- clean tungsten (110) surface, reaction RuCp2 → Ru(C5H5)* + C5H5* (RuCp2 = bis(cyclopentadienyl)ruthenium), 1.13 nm² slab cell, gas phase at 10 Pa: transition-state theory on optB88-vdW//r2SCAN+rVV10 (remark: r2SCAN+rVV10 missed its lab check on sticking probabilities; a higher saddle may lie on the way; crowded by its periodic images) log10 of the reverse rate constant in s⁻¹ (250 °C) 0.3, log10 of the reaction probability per collision (250 °C) 0.0
- bare Ru(0001), reaction Hf(NMe2)4 → C8H23HfN4* + H* (by C-H scission; Hf(NMe2)4 = tetrakis(dimethylamido)hafnium) at a full inhibitor layer of acetic acid (bound by AcOH → C2H3O2* + ½ H2; 7.6 per nm²), 1.57 nm² cell, gas at 10 Pa: transition-state theory on optB88-vdW//r2SCAN+rVV10 (remark: not checked against measurements; a higher saddle may lie on the way; a product has no bond to the surface, and might desorb; the inhibitors move aside, over an unknown barrier; with estimated vibrations) log10 of the reverse rate constant in s⁻¹ (250 °C) 0.5
- a-SiO₂ (4.1 OH/nm²), reaction O-H* + GeCl4 → O-GeCl3* + HCl, 1.45 nm² slab cell, gas phase at 10 Pa: transition-state theory on rev-vdW-DF2//r2SCAN+rVV10 (remark: this method missed its lab check on sticking probabilities; a higher saddle may lie on the way; one patch of a glass that a learned potential made; the slab has a lower form) log10 of the reverse rate constant in s⁻¹ (250 °C) 6.1, log10 of the reaction probability per collision (250 °C) -9.0
- a-Al₂O₃ (7.2 OH/nm²), reaction OH* + BuCCH → C6H9* + H2O (BuCCH = 1-hexyne), 1.11 nm² slab cell, gas phase at 10 Pa: transition-state theory on HSE06-D3(BJ)//r2SCAN+rVV10 (remark: r2SCAN+rVV10 missed its lab check on sticking probabilities; one patch of a glass that a learned potential made; the slab has a lower form) log10 of the reverse rate constant in s⁻¹ (250 °C) 11.1, log10 of the reaction probability per collision (250 °C) -12.8